{"formula": "GaMg2AgO4", "sg": "I-42m", "xc": "MACE-MPA-0 (machine-learned potential)", "E_form [eV per atom]": -2.03}